DFT results

alpha-quartz SiO2 in P3221, C on O's site next to P on Si's site, net spin 1 μB at charge 0 and 0 μB at charge -1 by DD-r2SCAN → trap level E_t − E_v (0/-) 6.99 eV, trap depth E_c − E_t (0/-) 3.59 eV
amorphous Ga-Zn mixed oxide with a molar Ga-to-Zn ratio of 5:1, Ga atom (bonded to 4 O; 3.56 Å from the defect) at interstitial H (charge -1; as a hydroxyl; nearest metals Ga at 2.4 Å, Ga at 2.6 Å, Ga at 2.7 Å, Zn at 3.0 Å and Ga at 3.2 Å) by HSE06 on r2SCAN geometries (remark: such values missed their lab check; a learned potential made the glass; metals trap two of the electrons; the sign means little, as η is near 1) → C_Q(⁷¹Ga) -7.3 MHz
(2×2)-O/Ru(0001) (0.25 ML, hcp hollow), C atom (in C8H20N2Si; bonded to N and 3 C; C-N 1.47 Å, C-C 1.53 Å) of reacted SiH2(NHtBu)2 (split into C8H20N2Si (on O and Ru) and 2 × H (on Ru)), at a coverage of 0.57/nm² by r2SCAN ΔSCF on r2SCAN+rVV10 geometries (remark: not checked against measurements; other products may be lower) → core-level C 1s binding-energy shift (relative to C bonded to N and 3 C in gaseous SiH2(NHtBu)2, after adding the adsorbate-free surface's work function) -0.42 eV, initial-state part of the C 1s shift (relative to C bonded to N and 3 C in gaseous SiH2(NHtBu)2, after adding the adsorbate-free surface's work function) 0.97 eV, final-state (screening) part of the C 1s shift (relative to C bonded to N and 3 C in gaseous SiH2(NHtBu)2, after adding the adsorbate-free surface's work function) -1.39 eV
N adatom on bare NiAl(110) by r2SCAN+rVV10 → shortest interatomic distance to Ni at the equilibrium adsorption site (lowest in energy) 1.86 angstrom, h_ad at the global-minimum site (zero at the clean surface's outermost atom) 0.26 angstrom, Bader charge at the preferred adsorption site -2.02 e, absolute Hirshfeld spin moment of the adatom at its most stable site 0.00 μB
Cu2O in Pn-3m, Zn on Cu's site next to a vacancy of O, in its lowest form at each charge by HSE06 hybrid DFT (remark: not checked against measurements) → principal value of the isotropic elastic dipole tensor, P, for q = +1 and E_F = E_VBM (positive = expansive) -11.3 eV
the gas-phase oxidative addition Pt(CH3)2(CO)2 + SiH2Cl2 → PtH(SiHCl2)(CH3)2(CO)2 by ωB97M-V//ωB97X-D3(BJ) → Eckart tunnelling factor κ at 100 °C for the highest TS 1, Eckart tunnelling factor κ at 200 °C for the highest TS 1, Eckart tunnelling factor κ at 300 °C for the highest TS 1, Eckart tunnelling factor κ at 400 °C for the highest TS 1
cubic rhodium in Fm-3m, randomly distributed substitutional Ta on Rh sites, 2.9 for every 100 atomic sites of the perfect crystal by DFT (PBEsol) → root-mean-square displacement of atoms from their ideal lattice positions 0.02 angstrom, maximum principal strain of any cell against the equal-volume ideal crystal, uncertainty up to 2 percentage points 0.1 %
c-indium oxide, (Oᵢ + Ti_{In}) complex, charge -1, on the In site with 6 O at 2.13 to 2.23 Å, atom: In with 7 O at 2.14 to 2.32 Å, 2.2 Å from the defect by r2SCAN ΔSCF (remark: such values missed their lab check, which had only other elements) → ΔE_B(In 3d) relative to the same site in the perfect lattice -0.50 eV, In 3d binding energy minus its site-averaged value in the defect-free lattice -0.48 eV, initial-state contribution to the In 3d core-level shift relative to the same site in the perfect crystal -0.49 eV, final-state term of the In 3d CLS (referenced to the equivalent site in the defect-free bulk) -0.01 eV
amorphous In-Ga-Zn-O (In:Ga:Zn = 1:4:1), O atom (of a hydroxyl; neighbours Ga at 1.91 Å (which has 4 O), Ga at 1.93 Å (5 O); H at 0.983 Å; 0.98 Å from the defect) at interstitial H (charge +1; as a hydroxyl; nearest metals Ga at 2.4 Å, Ga at 2.4 Å, Ga at 2.8 Å, Zn at 2.9 Å and Ga at 3.0 Å) by LAK with a full core hole on r2SCAN geometries (remark: such values missed their lab check; a learned potential made the glass) → O K-edge NEXAFS onset shift referenced to the same atom without the defect 1.51 eV, shift of the intensity-weighted mean energy of the O K-edge absorption vs. the same atom with the defect absent 0.84 eV
wurtzite GaN in P63mc, Mn on Ga's site next to O on N's site, in its lowest form at each charge by r2SCAN meta-GGA (remark: not checked against measurements) → trap level E_t − E_v (+/0) 0.90 eV, pressure coefficient of the energy separation from the VBM up to the (+1/0) level 10 meV/GPa, rate of change with pressure of E_C − E_T for the (+1/0) level 25 meV/GPa
monoclinic HfO2 in P21/c, Sr on Hf's site next to a vacancy of O, in its lowest form at each charge by r2SCAN meta-GGA (remark: not checked against measurements) → trap level E_t − E_v (-/2-) 4.20 eV, pressure coefficient of the energy separation from the VBM up to the (-1/-2) level 14 meV/GPa, rate of change with pressure of E_C − E_T for the (-1/-2) level -9 meV/GPa
dimerized Si(100) slab (2×1 reconstruction, one terminal H per dimer atom), band of the antisymmetric Al-C stretch of CH3 bonded to Al (one mode per cell) at the reacting site after the step Si-H* + AlMe3 → Si-AlMe2* + CH4, cell area 1.2 nm² by rev-vdW-DF2 (remark: the product may have lower forms) → ω_harm 679 cm⁻¹
amorphous InGaZnO4, Zn atom (neighbours O at 1.93, 2.04 and 2.04 Å; H at 1.69 Å; nearest metal Zn at 2.70 Å; 1.69 Å from the defect) at an O vacancy holding one H (charge 0; as H on metal; the missing O was bonded to 1 Ga and 3 Zn; nearest metals Zn at 1.7 Å, Zn at 1.9 Å, Ga at 2.1 Å, Zn at 2.2 Å and In at 3.4 Å) by HSE06 on r2SCAN geometries (remark: not checked against measurements; a learned potential made the glass; it may ionize in a larger cell; the isotropic part lacks core polarization; this form is never the stable one in HSE06) → ⁶⁷Zn Fermi contact coupling constant -12.1 MHz, smallest-magnitude principal value of the ⁶⁷Zn hyperfine tensor -2.5 MHz, ⁶⁷Zn hyperfine tensor eigenvalue of second-largest magnitude -13.1 MHz, principal ⁶⁷Zn hyperfine coupling constant of largest magnitude -20.8 MHz
amorphous SiOₓ with x = 1.75 (modelled as Si40O70), reaction Si-O + H2 → Si-H + H-O of one molecule with one Si-O bond, at one 1.62 Å bond picked as typical, with the attacked Si bonded to 4 O, and the leaving O to 2 Si at an angle of 125° to the bond by r2SCAN+rVV10 (remark: not checked against measurements; the glass is a bond-switching model) → reactant complex energy with respect to the isolated molecule and the empty glass 0.41 eV
metathesis reaction TaHI₄ + SiH₄ → TaH₂I₃ + SiH₃I in the gas phase by r2SCAN-D4//ωB97X-D3(BJ) (remark: not checked against measurements) → ΔH_rxn at 298 K 59.3 kJ mol⁻¹
Mo(110)/a-SiO₂/Mo(110) stack with 1.8 extra O atoms per nm², Mo atom (bonded to 1 Ti at 2.59 Å, 10 Mo at 2.61 to 3.20 Å and 1 Si at 2.88 Å; bonded to the added Ti; in the electrode's outer plane) at Ti on Si's site (2.5 Å into the amorphous SiO2 from the electrode's outer plane) in a stack by r2SCAN ΔSCF (remark: atoms' shifts narrowly missed their lab check; one small model of the interface; the stack has a lower, rebuilt form; includes a wider rearrangement of the stack) → Mo 3d core-level shift relative to the same atom in the defect-free structure -0.28 eV
amorphous In-Zn mixed oxide with a molar In-to-Zn ratio of 1:1, hydroxyl's O at interstitial H (charge +1) by r2SCAN with half a core hole (remark: such values missed their lab check; a learned potential made the glass; some sites aren't minima in HSE06; some sites include a lasting rearrangement of the glass) → site-averaged O K-edge XANES onset energy (28 sites, 0.25 Mb cross-section criterion, 1 eV broadening, energy scale aligned with the measured ZnO peak) 533.15 eV, 28-site minimum of the O K-shell photoabsorption threshold E_th (0.25 Mb crossing, 1 eV smearing, calibrated to the experimental ZnO peak position) 532.12 eV, max E_onset of the O K edge (28 sites, σ_abs = 0.25 Mb, broadening 1 eV, aligned to exp. ZnO peak) 533.95 eV, SD (1σ) of the O K-edge XANES onset energy over 28 sites 0.52 eV, O K-edge absorption onset averaged over the 9 sites bonded to 2 In and 1 Zn (0.25 Mb threshold, 1 eV broadening, calibrated to the measured ZnO peak) 533.02 eV, 8-site average of the K-shell photoabsorption threshold E_th of O in 3-fold In coordination (0.25 Mb crossing, 1 eV smearing, calibrated to the experimental ZnO peak position) 532.78 eV
SiO₂/GaN system (polar GaN orientations), Ga atom (bonded to 3 N at 1.86 Å; 2.4 Å from the defect's centre; 3.2 Å into the GaN from the interface at the Ga face (0001) of GaN) at an N vacancy (charge +3; 3.9 Å into the GaN from the interface at the Ga face (0001) of GaN) in a stack by HSE06 ΔSCF (remark: atoms' shifts narrowly missed their lab check; one small model of the interface; an unsure alignment) → ΔBE(Ga 2p) vs. the interior average of defect-free GaN 1.97 eV
α-Al2O3 in R-3c, Co on Al's site, net spin 1 μB at charge +1 and 0 μB at charge 0 by HISS (remark: such values missed their lab check) → E(q = +1, R_eq of q = 0) − E(q = +1, R_eq of q = +1) 0.94 eV, Huang–Rhys factor on the q = +1 potential energy surface, starting from the q = 0 structure 10, ħΩ (charge +1, +1/0 configuration coordinate) 83 meV, E(q = 0, R_eq of q = +1) − E(q = 0, R_eq of q = 0) 0.98 eV, Huang–Rhys factor on the q = 0 potential energy surface, starting from the q = +1 structure 11, ħΩ (charge 0, +1/0 configuration coordinate) 86 meV
amorphous In-Ga oxide (In:Ga = 1:5), Ga atom (bonded to 4 O; 2.38 Å from the defect) at an O vacancy (charge +2; the missing O was bonded to 3 Ga; nearest metals Ga at 1.8 Å, Ga at 2.3 Å, Ga at 2.4 Å, Ga at 2.5 Å and In at 3.5 Å) by LAK on r2SCAN geometries (remark: such values missed their lab check; a learned potential made the glass) → C_Q(⁷¹Ga) -16.9 MHz
gas-phase protonolysis of MeCpPtMe3 by HBr, giving Pt(CH₃)₃Br and MeCpH, MeCpH: 1-methylcyclopentadiene by PBE0-D3(BJ)//ωB97X-D3(BJ) (remark: the same calculation in ωB97M-V missed its lab check on transition metals' reaction enthalpies) → ΔH_rxn at 298 K 21.4 kJ mol⁻¹
amorphous In-Ga-Zn-O (In:Ga:Zn = 3:2:1), O atom (bonded to 4 In; 2.51 Å from the defect) at interstitial H (charge -1; as H on metal; nearest metals In at 1.9 Å, In at 2.2 Å, In at 2.7 Å, In at 2.8 Å and Ga at 2.9 Å) by r2SCAN meta-GGA (remark: not checked against measurements; a learned potential made the glass; usually not the lowest form at this charge; without the cell's charged background, about 0.2 eV higher per unit of positive charge; with the core hole its sign may differ) → O 1s XPS binding energy shift (initial-state approximation) referenced to the mean of all O sites in the defect-free film 0.58 eV, ΔE_B(O 1s, initial state) with respect to the same site in the defect-free cell 0.11 eV
CH₃NHC(ads) on CoSi₂(110) with Co/Si termination by optB88-vdW//rev-vdW-DF2 (remark: the same calculation in rev-vdW-DF2 missed its lab check) → E_form (ref. CH₄(g), NH₃(g), H₂(g)) 2.12 eV
β-Si₃N₄ (0001) surface with NH₂ and NH densities of 6.0 and 6.0 nm⁻², respectively, reaction N-SiHCl2* + NH2 → N-SiCl2(NH2)* + H (ligand's substitution by a radical; following N-H* + SiHCl3 → N-SiHCl2* + HCl; the grafted Si is bonded to one NH of the surface), 1.50 nm² surface cell by r2SCAN+rVV10 → zero-point vibrational contribution to the energy of reaction, from isolated reactants to isolated products -0.02 eV